{"formula": "tetragonal MoO₆Sr₂Zn", "sg": "I4/m, tetragonal", "case": "partner: Pd(001), face: (0 0 1)", "xc": "r²SCAN", "work of adhesion to Pd(001) by r2SCAN [J/m²]": 1.28, "wetting ratio with Pd(001) by r2SCAN": 0.37}
{"formula": "tetragonal Ba₂CuO₄Sc", "sg": "P4/mmm, tetragonal", "xc": "r²SCAN", "work of adhesion to Pd(001) by r2SCAN [J/m²]": 1.11, "energy of the interface with Pd(001) by r2SCAN [J/m²]": 1.54, "wetting ratio with Pd(001) by r2SCAN": 0.32}
{"formula": "La2ZrO5", "sg": "Pnma", "case": "partner: Pd(001)", "xc": "r²SCAN", "work of adhesion to Pd(001) by r2SCAN [J/m²]": 0.97, "wetting ratio with Pd(001) by r2SCAN": 0.28, "energy of the interface with Pd(001) by r2SCAN [J/m²]": 1.59}
{"formula": "tetragonal BaCu₂O₂", "sg": "I4₁/amd, tetragonal", "xc": "r²SCAN", "work of adhesion to Pd(001) by r2SCAN [J/m²]": 1.26, "energy of the interface with Pd(001) by r2SCAN [J/m²]": 1.13, "wetting ratio with Pd(001) by r2SCAN": 0.36}